Task: estimate the the study of a defect (r2SCAN, along one configuration coordinate) result for V on Ga's site in Ag2Ga2SeS3 in C2.
Answer: full width at half maximum of the defect emission at 300 K 0.26 eV and defect electron-phonon coupling strength (Huang-Rhys S) 5.6

Task: estimate the the study of a defect (r2SCAN+rVV10, along one configuration coordinate) result for Sb on Se's site in MgCdSe2 in P-4m2.
Answer: full width at half maximum of the defect emission at 300 K 0.34 eV and defect electron-phonon coupling strength (Huang-Rhys S) 15.1

Q: What does the study of a defect (r2SCAN, along one configuration coordinate) give for a N-for-S substitution (N_{S}) in orthorhombic scandium(III) sulfide (Sc2S3) in Fddd?
A: The full width at half maximum of the defect emission at 300 K is 0.42 eV and the defect electron-phonon coupling strength (Huang-Rhys S) is 17.4.

Task: estimate the the study of a defect (r2SCAN+rVV10, along one configuration coordinate) result for a P-for-Se substitution (P_{Se}) in monoclinic arsenic triselenide.
Answer: full width at half maximum of the defect emission at 300 K 0.41 eV and defect electron-phonon coupling strength (Huang-Rhys S) 55.1

Task: estimate the the study of a defect (r2SCAN+rVV10, along one configuration coordinate) result for a Mg-for-Sc substitution (Mg_{Sc}) in orthorhombic Ba-Sc-Bi compound Ba3ScBi3 in Cmce.
Answer: full width at half maximum of the defect emission at 300 K 0.24 eV and defect electron-phonon coupling strength (Huang-Rhys S) 14.8

Task: estimate the the study of a defect (r2SCAN, along one configuration coordinate) result for an In-for-Hf substitution (In_{Hf}) in trigonal Hf2(CN2)N2 in P-3m1.
Answer: full width at half maximum of the defect emission at 300 K 0.54 eV and defect electron-phonon coupling strength (Huang-Rhys S) 15.6

Q: What does the study of a defect (r2SCAN, along one configuration coordinate) give for Co on In's site in stannite CuZn2InS4 in I-42m?
A: The full width at half maximum of the defect emission at 300 K is 0.19 eV.

Q: What does the study of a defect (r2SCAN+rVV10, along one configuration coordinate) give for Ga on C's site in C5H7ON3S·3H2O in P-1?
A: The full width at half maximum of the defect emission at 300 K is 0.76 eV and the defect electron-phonon coupling strength (Huang-Rhys S) is 5.5.

Task: estimate the the study of a defect (r2SCAN+rVV10, along one configuration coordinate) result for Na on Cd's site in Mg4CdSe5 in P3m1.
Answer: full width at half maximum of the defect emission at 300 K 0.52 eV and defect electron-phonon coupling strength (Huang-Rhys S) 37.9

Q: What does the study of a defect (r2SCAN, along one configuration coordinate) give for a Mn-for-Al substitution (Mn_{Al}) in monoclinic yttrium aluminum nitride YAl7N8 in Cm?
A: The full width at half maximum of the defect emission at 300 K is 0.55 eV and the defect electron-phonon coupling strength (Huang-Rhys S) is 10.2.

Q: What does the study of a defect (r2SCAN, along one configuration coordinate) give for Cr on Lu's site in fergusonite LuNbO4 in C2/c?
A: The full width at half maximum of the defect emission at 300 K is 0.71 eV and the defect electron-phonon coupling strength (Huang-Rhys S) is 15.3.

Q: What does the study of a defect (r2SCAN, along one configuration coordinate) give for a Ru-for-Mo substitution (Ru_{Mo}) in triclinic niobium molybdenum oxide Nb2MoO8 in P1?
A: The full width at half maximum of the defect emission at 300 K is 0.60 eV and the defect electron-phonon coupling strength (Huang-Rhys S) is 9.0.

Task: estimate the the study of a defect (r2SCAN+rVV10, along one configuration coordinate) result for a Sb-for-Te substitution (Sb_{Te}) in rhombohedral ordered MgTe0.5Se0.5 in R3m.
Answer: full width at half maximum of the defect emission at 300 K 0.37 eV and defect electron-phonon coupling strength (Huang-Rhys S) 16.4

Task: estimate the the study of a defect (r2SCAN+rVV10, along one configuration coordinate) result for K on Cd's site in Cd7ZnTe8 in F-43m.
Answer: full width at half maximum of the defect emission at 300 K 0.25 eV and defect electron-phonon coupling strength (Huang-Rhys S) 16.4

Q: What does the study of a defect (r2SCAN+rVV10, along one configuration coordinate) give for a Na-for-Mg substitution (Na_{Mg}) in triclinic MgC20N2F28 in P-1?
A: The full width at half maximum of the defect emission at 300 K is 0.45 eV and the defect electron-phonon coupling strength (Huang-Rhys S) is 3.7.

Task: estimate the the study of a defect (r2SCAN+rVV10, along one configuration coordinate) result for a Fe-for-Sn substitution (Fe_{Sn}) in 4H-tin disulfide.
Answer: full width at half maximum of the defect emission at 300 K 0.28 eV and defect electron-phonon coupling strength (Huang-Rhys S) 7.4